Calculated properties

PBEsol gives adsorbed Fe cluster of size n = 3 on Rh(111) (lowest form found, unreacted with the surface) (remark: the same calculation in r2SCAN+rVV10 missed its lab check) a binding energy per atom against isolated adatoms (positive if bound) of 0.21 eV, an energy to detach one atom as an isolated adatom of 0.50 eV, an energy per atom relative to the bulk metal of 0.75 eV and a binding energy per atom against free atoms (positive if bound) of 4.90 eV.

RPBE gives Co diffusion along the Σ7 (21-30)[0001] symmetric tilt grain boundary in hcp Ru (remark: the same calculation in r2SCAN missed its lab check) an energy of the substitutional Co above the most stable state of Co there of 0.00 eV, an energy of the pair of substitutional Co and a vacancy on Ru sites above the most stable state of Co there of 0.84 eV and an energy of the Co interstitial or interstitialcy above the most stable state of Co there of 0.56 eV.

HSE06 on r²SCAN geometries gives BAs (F-43m) with Mg on 1.56% of the B sites (5.7×10²⁰ cm⁻³) (periodic array of neutral dopants, at the undoped r2SCAN lattice, no spin-orbit coupling) (remark: not checked against measurements) a Fermi level below the valence band edge (undoped host with as many holes in rigid bands) of 0.248 eV and a density of states at the Fermi level (undoped host with as many holes in rigid bands) of 3.6e+21 per eV per cm³.

HSE06 on r²SCAN geometries gives an In atom (bonded to 6 O; 3.52 Å from the defect) at an O vacancy holding one H (charge -1; as H on metal; the missing O was bonded to 2 In and 2 Zn; nearest metals In at 1.6 Å, In at 2.0 Å, Zn at 2.1 Å, Zn at 3.2 Å and Zn at 3.5 Å) in In-Ga-Zn oxide (amorphous, 5:1:3 metal atomic ratio) (remark: such values missed their lab check, which had only other elements; a learned potential made the glass; metals trap two of the electrons, and in HSE06 such forms are almost never as stable as charge +1) a quadrupole coupling C_Q of ¹¹⁵In of -212 MHz.

r²SCAN with HSE06 band edges predicts that a substitutional cerium impurity at the hafnium site in ordered Hf<sub>0.5</sub>Zr<sub>0.5</sub>O<sub>2</sub> (No. 2) (an ordered alloy) (remark: less sure for a partly filled d or f shell; the host's gap may be too narrow; not checked against measurements) has a transition level above valence band (0/-1) of 3.74 eV and a transition level below conduction band (0/-1) of 1.63 eV.

ωB97M-V/SMD//B3LYP-D4 predicts that neutral Sc–N bond hydrolysis in Sc(OH)F(H<sub>2</sub>O)–NHSc(OH)<sub>2</sub>(H<sub>2</sub>O) (ScN cluster model) in water (3 further explicit waters, in pure water, hydrolysis) (remark: this method missed its lab check; includes the metal's uptake of water; the metal may hold too few waters; forms with a further bridge, which can be much lower, were left out) has a Gibbs energy of the reactant complex relative to the separated reactants (25 °C) of -81.6 kJ/mol, a Gibbs energy of the transition state relative to the separated reactants (Sc-N breaks and H transfer, 25 °C) of -20.1 kJ/mol and a Gibbs energy of the product complex relative to the separated reactants (25 °C) of -138.1 kJ/mol.

binary-encounter-Bethe (BEB) theory on G0W0 levels//ωB97X-D3(BJ) predicts that gaseous SiOCl (name: chlorooxosilicon) (remark: not checked against measurements) has a total electron-impact ionization cross section at 100 eV of 7.59 Å², a total electron-impact ionization cross section at 200 eV of 6.01 Å², a total electron-impact ionization cross section at 500 eV of 3.52 Å² and a total electron-impact ionization cross section at 1000 eV of 2.13 Å².

r²SCAN with semicore states predicts that an In atom (bonded to 5 O at 2.05 to 2.31 Å) in amorphous indium gallium oxide with an atomic In:Ga ratio of 2:1 (defect-free, quenched sample 3) (remark: such values missed their lab check, which had only other elements; a learned potential made the glass) has a quadrupole coupling C_Q of ¹¹⁵In of 134 MHz.

r2SCAN gives a sulfur–sulfur defect pair (S<sub>N</sub>–S<sub>N</sub>) in aluminum nitride (AlN) (charge 0) (remark: such values missed their lab check, which had only other elements) an initial-state Al 2p binding-energy shift from the perfect crystal (one atom 3.6 Å from the defect's centre, the lower in value of 2 sorts there) of 0.09 eV, an initial-state Al 2p binding-energy shift from the perfect crystal (one atom 3.6 Å from the defect's centre, the higher in value of 2 sorts there) of 0.24 eV, an initial-state Al 2p binding-energy shift from the perfect crystal (one atom 3.9 Å from the defect's centre) of -0.52 eV and an initial-state Al 2p binding-energy shift from the perfect crystal (one atom 6.0 Å from the defect's centre) of -0.40 eV.

r²SCAN with a full core hole predicts that an O atom (neighbours Zn at 1.93 Å (which has 4 O), Zn at 1.95 Å (4 O), Zn at 2.00 Å (4 O), Zn at 2.13 Å (4 O)) in amorphous gallium zinc oxide with an atomic Ga:Zn ratio of 1:2 (defect-free, quenched sample 1, 1 eV broadening, energy scale calibrated to ZnO's measured peak) (remark: such values missed their lab check; a learned potential made the glass) has an onset of the O K-edge absorption (where the cross-section reaches 0.25 Mb) of 532.09 eV, a centroid of the O K-edge absorption (over 528 to 548 eV) of 538.37 eV, a peak energy of the O K-edge absorption (1st of 3 peaks) of 533.9 eV, a peak energy of the O K-edge absorption (2nd of 3 peaks) of 537.1 eV and a peak energy of the O K-edge absorption (3rd of 3 peaks) of 542.4 eV.

DD-PBE0 on HSE06 geometries gives a chlorine–niobium defect pair (Cl<sub>O</sub>–Nb<sub>Zr</sub>) in monoclinic zirconia (No. 14) (charge +1, spin 1/2, on the O site with 3 Zr at a mean 2.09 Å, about C1 symmetry, nucleus: Cl with 1 Nb at 2.37 Å, 2 Zr at 2.45 to 2.62 Å and 3 O at 2.63 to 2.70 Å, part of the defect, 2.37 Å from the atom with the most spin) (remark: the sign means little, as η is near 1) a quadrupole coupling eQVzz/h of ³⁵Cl of -13.0 MHz.

LAK on r²SCAN geometries predicts that an O atom (bonded to 4 Zn; 3.14 Å from the defect) at an O vacancy holding two H (charge 0; as two H on metals; the missing O was bonded to 4 Zn; nearest metals Zn at 1.9 Å, Zn at 1.9 Å, Zn at 2.3 Å, Zn at 2.4 Å and Zn at 3.1 Å) in amorphous indium zinc oxide with an atomic In:Zn ratio of 1:5 (remark: such values missed their lab check; a learned potential made the glass; the sign means little, as η is near 1) has a quadrupole coupling C_Q of ¹⁷O of 2.61 MHz.

HSE06 on r²SCAN geometries predicts that an O atom (bonded to 3 Ga; 2.72 Å from the defect) at interstitial H (charge -1; as H on metal; nearest metals Ga at 1.7 Å, In at 1.9 Å, Ga at 3.1 Å, Ga at 3.2 Å and In at 3.2 Å) in amorphous indium gallium oxide with an atomic In:Ga ratio of 1:2 (remark: such values missed their lab check; a learned potential made the glass; usually not the lowest form at this charge; includes a lasting rearrangement of the glass) has a quadrupole coupling C_Q of ¹⁷O of 5.50 MHz.

transition-state theory on r²SCAN+rVV10 with PBEsol's prefactor predicts that a single W adatom on Zr(0001) (remark: this method missed its lab check on barriers; the program warned about an electronic state; functionals disagree on its spin; the slab's magnetism may be an artefact; the prefactor is assumed, and may be tenfold off) has a rate per path of exchange with a surface atom (25 °C) of 44000 s⁻¹, a rate per path of exchange with a surface atom (100 °C) of 1.5e+06 s⁻¹, a rate per path of exchange with a surface atom (250 °C) of 8.2e+07 s⁻¹ and a rate per path of exchange with a surface atom (400 °C) of 7.6e+08 s⁻¹.

HSE06 on r²SCAN+rVV10 geometries gives a bilayer of ZrSSe (S-Zr-Se from the bottom) in AbC BcA stacking (sites lettered from the bottom, anions in capitals) (remark: not checked against measurements) a calculated band gap of 1.3 eV.

r²SCAN on r²SCAN+rVV10 geometries gives the reaction Al-N + HCl → Al-Cl + H-N of one molecule with one Al-N bond in Al<sub>3</sub>O<sub>3</sub>N glass (mean over 3 typical bonds) (remark: the same calculation in r2SCAN+rVV10 missed its lab check on reaction energies; a learned potential made the glass; the search is unsure in glasses with a metal; many such bonds gave no path; at some sites the attacked bond doesn't fully break; at some sites it includes a lasting rearrangement of the glass) a reaction energy (from the free gas and the empty glass, negative if favourable) of 2.35 eV.

r²SCAN+rVV10//rev-vdW-DF2 gives the reaction SiH3CH3* → SiH2CH3* + H* on Si-terminated tetragonal MoSi2(112) precovered with 3.6 (Cp) per nm² (1.65 nm² cell) (remark: not checked against measurements; the layer rearranges into a higher form than its reference, and a lower one may exist; the search may have missed a lower arrangement of the layer) a reaction energy (each species adsorbed separately) of -0.24 eV.

DD-PBE0 on HSE06 geometries gives a substitutional iron impurity at the lanthanum site in A-lanthanum oxide (charge +1, spin 3, about Cs symmetry, nucleus: O with 5 La at 2.68 to 2.80 Å and 4 O at 2.97 to 3.02 Å, 3.31 Å from the atom with the most spin) an isotropic ¹⁷O hyperfine coupling a of -6.50 MHz, an axial ¹⁷O hyperfine coupling b (A∥ = a + 2b) of -20.9 MHz, a quadrupole coupling eQVzz/h of ¹⁷O of -15.6 MHz and a net spin on the atom (in its Voronoi cell) of 0.870 electrons.

binary-encounter-Bethe (BEB) theory on G0W0 levels//ωB97X-D3(BJ) predicts that gaseous B(CH2tBu)Cl2 (name: dichloro(neopentyl)borane) (remark: not checked against measurements) has an electron energy at the peak of the ionization cross section of 72 eV.

HSE06 ΔSCF on r²SCAN+rVV10 geometries predicts that a C atom (in C6H20N4Ta; bonded to 3 H and N; one of 6 alike) of the adsorbed product of the step O-Ta(NMe2)4* + NH3 → O-Ta(NH2)(NMe2)3* + HNMe2 (earlier: Ta(NMe2)5 binds at O-H and loses NMe2 as HNMe2) on (101)-oriented α-cristobalite SiO<sub>2</sub> with a single-silanol surface concentration of 4.9 × 10¹⁴ cm⁻² (coverage 0.61 per nm²) (remark: its lab check passed, but had no case like this; the product may have lower forms) has a core-level C 1s binding energy (from the vacuum level of the adsorbate-free surface, calibrated to one measured line) of 291.43 eV.

r²SCAN-D4//ωB97X-D3(BJ) gives the gas-phase ion-pair formation e⁻ + WO2(NEt2)2 → WO(NEt2)2⁺ + O⁻ + e⁻ (remark: not checked against measurements) a thermochemical threshold energy at 0 K of 11.86 eV.

r2SCAN gives a Zn atom (bonded to 4 O; 3.83 Å from the defect) at an O vacancy (charge +2; the missing O was bonded to 2 In and 2 Zn; nearest metals In at 2.4 Å, In at 2.5 Å, Zn at 2.5 Å, Zn at 2.9 Å and Zn at 2.9 Å) in amorphous indium zinc oxide with an atomic In:Zn ratio of 1:3 (remark: not checked against measurements; a learned potential made the glass; without the cell's charged background, about 0.2 eV higher per unit of positive charge; with the core hole its sign may differ) an initial-state Zn 1s binding-energy shift (relative to its element's mean in the defect-free film) of -0.07 eV and an initial-state Zn 1s binding-energy shift (relative to the same atom without the defect) of 0.10 eV.

HSE06 predicts that a silicon–zinc defect pair (Si<sub>As</sub>–Zn<sub>Ga</sub>) in gallium arsenide (GaAs) (charge -1, spin 1/2, about C3v symmetry, nucleus: As with 4 Ga at 2.45 to 2.48 Å, 3.95 Å from the atom with the most spin, mean of 3 alike) has a net spin on the atom (in its Voronoi cell) of 0.041 electrons, a net s spin on the atom (in its PAW sphere) of 0.002 electrons and a net p spin on the atom (in its PAW sphere) of 0.023 electrons.

HSE06 predicts that B on Si's site next to vanadium (V, which isn't a vacancy) on Si's site in 4H-SiC (P63mc) (in its lowest form at each charge) (remark: not checked against measurements) has a change in formation energy at a hydrostatic volume change of -1.5% (charge 0) of -108 meV, a change in formation energy at a hydrostatic volume change of +1.5% (charge 0) of 103 meV, a change in formation energy at -2% biaxial strain in the (001) plane (charge 0) of -268 meV, a change in formation energy at +2% biaxial strain in the (001) plane (charge 0) of 178 meV, a change in formation energy at -1% strain under uniaxial stress along [100] in the most favourable orientation (charge 0) of -53 meV and a change in formation energy at +1% strain under uniaxial stress along [100] in the most favourable orientation (charge 0) of 32 meV.